r²SCAN run on kappa-Hf₉Mo₄S finished: K/G = 3.71
r²SCAN run on BaIrV2O8 (P-3) finished: unsigned quadrupole coupling constant (QCC) of Ir = 661 MHz, highest zero-field quadrupole resonance frequency of the Ir nuclei = 330 MHz
r²SCAN with HSE06 band edges run on rock-salt baria, La_{Ba} defect, at the chemical potential limit most favorable to the defect (remark: further charges may be stable) finished: ΔHf (EF = E_VBM + Eg/2) = -1.55 eV
HSE06 with spin–orbit coupling run on B₆C (R3̄m, No. 166) finished: 300 K thermoelectric power (TEP) without doping = -25 μV K⁻¹, 600 K thermoelectric power (TEP) without doping = 1 μV K⁻¹, 900 K thermoelectric power (TEP) without doping = -1 μV K⁻¹
r²SCAN run on La2Pd4PtGe3 (P-4m2) finished: electric field gradient (EFG) Vzz at platinum nuclei = 5.75 ×10²¹ V/m², platinum electric field gradient (EFG) asymmetry parameter = 0.00
HSE run on FeGa₂Se₄ (I4̄, No. 82) finished: refractive index (RI) = 2.59
r²SCAN run on holmium gallium garnet (HoGG), at 600 kelvin finished: phonon frequency below which 50% of the heat is carried = 46 cm^-1, phonon frequency below which 90% of the heat is carried = 92 cm^-1
r²SCAN run on Fe2GaAl (P4/mmm) finished: mean atomic volume = 12.8 Å^3/atom